Crystal; Case; Functional; Remark; ΔEB(Hf 4f) relative to the same atom in the defect-free system [eV]
bilayer of a-HfO2 on top of a-In3GaZn2O8; "Hf atom (bonded to 5 O at 1.96 to 2.07 Å; 2.3 Å from the defect's centre; 2.1 Å into the amorphous HfO2 from the interface) at an O vacancy with added 2 H (charge +4; at the interface) in a stack"; r2SCAN ΔSCF on HSE06 geometries; "atoms' shifts narrowly missed their lab check; one small model of the interface; includes a wider rearrangement of the stack; the passivant doesn't stay bonded at the defect; the frozen core made Hf's shifts 21% too large in test molecules"; 0.91